Simulation summary

formula  space group  method  result
cubic Ra2CePdO6  Fm-3m, No. 225  r²SCAN  average QTAIM atomic volume of Ra 25.0 Å³; average QTAIM atomic volume of Ce 14.8 Å³; average QTAIM atomic volume of Pd 10.9 Å³; average QTAIM atomic volume of O 12.9 Å³
rhombohedral AgZnF3  R-3, No. 148  r²SCAN  average QTAIM atomic volume of Ag 19.2 Å³; average QTAIM atomic volume of Zn 8.6 Å³; average QTAIM atomic volume of F 13.5 Å³
tetragonal TaNb2Fe  I4/mmm, No. 139  r²SCAN  average QTAIM atomic volume of Ta 17.4 Å³; average QTAIM atomic volume of Nb 16.4 Å³; average QTAIM atomic volume of Fe 15.2 Å³
BaSrPtAg  Amm2  r²SCAN  average QTAIM atomic volume of Ba 29.4 Å³; average QTAIM atomic volume of Sr 21.8 Å³; average QTAIM atomic volume of Pt 38.0 Å³; average QTAIM atomic volume of Ag 32.6 Å³
orthorhombic Zn3In  Cmcm, No. 63  r²SCAN  average QTAIM atomic volume of Zn 16.0 Å³; average QTAIM atomic volume of In 22.5 Å³
hexagonal Nb5ZnSn3  P6_3/mcm, No. 193  r²SCAN  average QTAIM atomic volume of Nb 16.6 Å³; average QTAIM atomic volume of Zn 15.6 Å³; average QTAIM atomic volume of Sn 22.7 Å³
orthorhombic Sr3La3Au4  Amm2, No. 38  r²SCAN  average QTAIM atomic volume of Sr 25.2 Å³; average QTAIM atomic volume of La 27.1 Å³; average QTAIM atomic volume of Au 38.0 Å³
monoclinic Ti2NiP  P2_1/m, No. 11  r²SCAN  average QTAIM atomic volume of Ti 10.2 Å³; average QTAIM atomic volume of Ni 16.2 Å³; average QTAIM atomic volume of P 18.8 Å³
tetragonal SrAu3Zn  I4mm, No. 107  r²SCAN  average QTAIM atomic volume of Sr 19.2 Å³; average QTAIM atomic volume of Au 25.8 Å³; average QTAIM atomic volume of Zn 14.1 Å³
monoclinic LaCu6  -  r²SCAN  average QTAIM atomic volume of La 20.0 Å³; average QTAIM atomic volume of Cu 14.1 Å³
orthorhombic ordered Sn0.5Ge0.5S  Pmn2_1, No. 31  r2SCAN+rVV10  average QTAIM atomic volume of Sn 21.9 Å³; average QTAIM atomic volume of Ge 18.7 Å³; average QTAIM atomic volume of S 25.1 Å³
YSc4Al5  P4/mmm  r²SCAN  average QTAIM atomic volume of Y 17.4 Å³; average QTAIM atomic volume of Sc 12.7 Å³; average QTAIM atomic volume of Al 26.3 Å³